We ran HSE06+D3(BJ) on HfS₇Sn₃Te in #156 and found that its density of states within about 0.4 eV of the Fermi level is 0.084 states/eV per atom.
We ran DFT (PBEsol) on a neutral vacant Sn site in SnTi₂Zn in #123 (32-atom cell, from the pure elements) and found that its formation energy is 3.15 eV.
When Zn incorporated on the Mn sublattice in AlFe₂Mn in #225 (1 in 8) is calculated with DFT (PBEsol) (remark: not the ground state), the density of states within about 0.4 eV of the Fermi level is 1.111 states/eV per atom and the largest spin moment on one atom is 2.151 μB.
When La₈NP₃Te₄ in #166 is calculated with r2SCAN meta-GGA, the density of states within about 0.4 eV of the Fermi level is 0.391 states/eV per atom.